{"compound": "gas-phase reaction Ga(SiH3)Cl2 → Ga(SiH3)Cl + Cl", "method": "PBE0-D3(BJ)", "remark": "not checked against measurements", "bond dissociation energy at 298 K (as an enthalpy) [kJ/mol]": 410.6, "entropy of reaction, ΔS_rxn (T = 298 K, P = 1 bar) [J/(mol K)]": 130}
{"compound": "the gas-phase reaction MoO2Cl2(thf) → MoO2Cl2 + THF", "system": "thf: tetrahydrofuran", "method": "CCSD(T)//PBE0-D3(BJ)", "bond dissociation energy at 298 K (as an enthalpy) [kJ/mol]": 59.5}
{"compound": "gas-phase reaction Ti(NMe2)3(hmds) → Ti(NMe2)3 + hmds", "system": "hmds: bis(trimethylsilyl)amido", "method": "PBE0-D3(BJ)", "remark": "not checked against measurements", "bond dissociation energy at 298 K (as an enthalpy) [kJ/mol]": 400.4, "entropy of reaction, ΔS_rxn (T = 298 K, P = 1 bar) [J/(mol K)]": 236}
{"compound": "the gas-phase reaction Cr(vtms)(CO)5 → Cr(vtms)(CO)4 + CO", "system": "vtms: vinyltrimethylsilane", "method": "PBE0-D3(BJ)", "remark": "this method missed its lab check", "bond dissociation energy at 298 K (as an enthalpy) [kJ/mol]": 127.0, "entropy of reaction, ΔS_rxn (T = 298 K, P = 1 bar) [J/(mol K)]": 149}
{"compound": "gas-phase reaction CaMe2 → CaMe + Me", "method": "PBE0-D3(BJ)", "remark": "not checked against measurements", "bond dissociation energy at 298 K (as an enthalpy) [kJ/mol]": 198.3, "entropy of reaction, ΔS_rxn (T = 298 K, P = 1 bar) [J/(mol K)]": 115}
{"compound": "gas-phase reaction RuH2(PF3)4 → RuH(PF3)4 + H", "method": "ωB97M(2)//PBE0-D3(BJ)", "remark": "not checked against measurements", "bond dissociation energy at 298 K (as an enthalpy) [kJ/mol]": 326.3}
{"compound": "the gas-phase reaction Ir(thd)(cod) → Ir(thd) + cod", "system": "cod: 1,5-cyclooctadiene, thd: 2,2,6,6-tetramethyl-3,5-heptanedionato", "method": "PBE0-D3(BJ)", "remark": "not checked against measurements", "bond dissociation energy at 298 K (as an enthalpy) [kJ/mol]": 493.9, "entropy of reaction, ΔS_rxn (T = 298 K, P = 1 bar) [J/(mol K)]": 217}
{"compound": "the gas-phase reaction LiCp → Li + Cp", "method": "r2SCAN-D4//PBE0-D3(BJ)", "remark": "not checked against measurements", "bond dissociation energy at 298 K (as an enthalpy) [kJ/mol]": 342.9}